Calculated properties

CCSD(T)//ωB97X-D3(BJ) run on dissociative ionization of gaseous BCl(NH₃) into B(NH₃) + Cl⁺ + 2 e⁻ by electron impact (remark: not checked against measurements) finished: reaction threshold energy from thermochemistry at 0 K = 17.78 eV
ωB97M-V//ωB97X-D3(BJ) run on gas-phase ion-pair formation e⁻ + GaH(OiPr) → Ga(OiPr)⁺ + H⁻ + e⁻ (remark: not checked against measurements) finished: reaction threshold energy from thermochemistry at 0 K = 9.07 eV
r2SCAN-D4//ωB97X-D3(BJ) run on the gas-phase dissociative electron attachment e⁻ + MoCl5(NHtBu) → MoCl4(NHtBu) + Cl⁻ (remark: not checked against measurements; the neutral has a lower form) finished: reaction threshold energy from thermochemistry at 0 K = -2.04 eV
PBE0-D3(BJ)//ωB97X-D3(BJ) run on MoH₃ + H⁻ channel of DEA to gaseous MoH₄ (remark: not checked against measurements) finished: reaction threshold energy from thermochemistry at 0 K = 1.77 eV
B2GP-PLYP-D3(BJ)//ωB97X-D3(BJ) run on gas-phase dissociative electron attachment e⁻ + Ir(EtCp)(CO) → Ir(CO)⁻ + EtCp (remark: not checked against measurements; a ground state's spin is unsure) finished: reaction threshold energy from thermochemistry at 0 K = 1.84 eV
ωB97M-V//ωB97X-D3(BJ) run on gas-phase dissociative ionization e⁻ + InMe(OH2) → InMe⁺ + H2O + 2 e⁻ (remark: not checked against measurements) finished: reaction threshold energy from thermochemistry at 0 K = 7.64 eV
B2GP-PLYP-D3(BJ)//ωB97X-D3(BJ) run on gas-phase dissociative electron attachment e⁻ + InMe(SMe) → InMe + SMe⁻ (remark: not checked against measurements) finished: reaction threshold energy from thermochemistry at 0 K = -0.18 eV
B2GP-PLYP-D3(BJ)//ωB97X-D3(BJ) run on gas-phase DI channel e⁻ + AlH₂Br → 2e⁻ + AlHBr⁺ + H (remark: not checked against measurements) finished: reaction threshold energy from thermochemistry at 0 K = 10.72 eV